Computed values

Fe3Pt6MnNi2 (C2/m); DFT (PBEsol) (remark: not the ground state); DOS within ~0.4 eV of EF: 0.978 states/eV per atom; spin polarization ratio near the Fermi energy: -26.89 %; Voigt–Reuss–Hill shear modulus: 101.8 GPa; E_VRH: 266.2 GPa; highest zone-center phonon frequency of the computed cell: 253.2 cm^-1; largest atomic spin magnetic moment: 3.474 Bohr magnetons
BaBe2Sb2 (I4/mmm); hybrid DFT (HSE06) (remark: doubtful); computed direct band gap: 0.468 eV